Simulation summary

CoIrCaSi₂ [I-4m2, No. 119], (100) facet, 7.9 Å thick layer / GGA-PBEsol / DOS within ~0.2 eV of EF: 0.520 states/eV per atom
Y₂K₄Sb₂Se₇I [P1, No. 1], middle impurity pair / r²SCAN (remark: doubtful) / energy change ΔE on forming the pair from isolated defects: -0.606 eV
K4AuCuAs2 [C2/m], Sr substituting for K, 1 in 16 / HSE (remark: doubtful) / net magnetic moment of the simulation cell (spin only): 0.250 μ_B / max. atomic spin moment ms: 0.011 μ_B
Al₂Ta₅TiC₄ [P-3m1, No. 164] / DFT-LDA / DOS within ~0.4 eV of EF: 0.253 states/eV per atom